First-principles data

Within r2SCAN+rVV10, a surface Al atom (bonded to 6 Ni and 3 Al, and to Cl of the adsorbate; 0.1 Å above the adsorbate-free surface's top heavy atom; one of 4 alike) beside intact adsorbed TiCl4 on bare (110) face of NiAl (surface coverage 1.08 nm⁻²) is found to have a smallest bond length d(Al–Ni) of 2.47 Å, a max. Al-Ni bond distance of 2.63 Å, a lower end of the Al–Al bond-length range of 2.87 Å, a longest Al–Al bond length of 3.01 Å and an aluminum–chlorine bond distance to the adsorbate of 2.44 Å.